{"formula": "monoclinic V₄SnO₁₂", "sg": "C2", "xc": "r2SCAN meta-GGA", "shear modulus μ [GPa]": 23, "E [GPa]": 59}
{"formula": "orthorhombic Zn₂CdS₃", "sg": "Cmc2₁", "xc": "r²SCAN+rVV10", "formation energy [eV atom⁻¹]": -0.91}
{"formula": "orthorhombic Ir₂Sc₃Ge₃", "sg": "Cmcm", "case": "(170) slab", "xc": "r2SCAN meta-GGA", "work function φ [eV]": 3.73}
{"formula": "monoclinic Hf₂Te", "sg": "C2/m", "xc": "r²SCAN+rVV10", "elongation of the equilibrium morphology": 1.42, "particle flatness (Wulff model)": 1.295, "dominant facet family's share of the equilibrium crystal shape (ECS) area [%]": 37, "Wulff-averaged surface energy [J/m^2]": 1.15, "E_f of a 5 nm nanoparticle [eV atom⁻¹]": -0.347, "ECS sphericity": 0.87}